Computed values

* hafnium vanadium carbide (Hf2VC3) [C2/m]: DFT-PBE shortest V nearest-neighbour distance 2.124 Å, maximum distance from V to its first-shell neighbors 2.231 Å
* tantalum vanadium molybdenum silicide (TaVMoSi6) [P2]: DFT-PBE shortest V nearest-neighbour distance 2.518 Å, maximum distance from V to its first-shell neighbors 2.781 Å
* titanium vanadium oxide (Ti3VO8) [C2/m]: DFT-PBE shortest V nearest-neighbour distance 1.927 Å, maximum distance from V to its first-shell neighbors 1.962 Å
* tantalum vanadium oxide (TaVO5) [P21/m]: DFT-PBEsol shortest V nearest-neighbour distance 1.590 Å, maximum distance from V to its first-shell neighbors 1.995 Å
* niobium vanadium tungsten sulfide (NbVWS8) [Cm]: r²SCAN+D3(BJ) shortest V nearest-neighbour distance 2.002 Å, maximum distance from V to its first-shell neighbors 2.406 Å
* V3O4 [Fd-3m], -1.2% biaxial strain in the (001) plane: DFT-PBEsol (remark: doubtful: the cells may be in different spin or electronic states, so their differences needn't come from the stated change) shortest V nearest-neighbour distance 1.921 Å
* TiVO4 [Pc]: DFT-PBE shortest V nearest-neighbour distance 1.844 Å, maximum distance from V to its first-shell neighbors 2.040 Å
* Ca2VN3 [C2/c]: DFT-PBEsol shortest V nearest-neighbour distance 1.740 Å, maximum distance from V to its first-shell neighbors 1.859 Å
* SbVC2, sheet, strained +2.4% along both in-plane axes: DFT-PBE (remark: doubtful) shortest V nearest-neighbour distance 1.976 Å, maximum distance from V to its first-shell neighbors 1.977 Å
* copper pyrovanadate [C2/m]: DFT-PBE shortest V nearest-neighbour distance 1.686 Å, maximum distance from V to its first-shell neighbors 1.786 Å
* ordered Ta0.5Nb0.5VN2 [Pm]: DFT-PBE shortest V nearest-neighbour distance 2.065 Å, maximum distance from V to its first-shell neighbors 2.229 Å
* Ta3VO10 [Pm]: DFT-PBE shortest V nearest-neighbour distance 1.608 Å, maximum distance from V to its first-shell neighbors 1.761 Å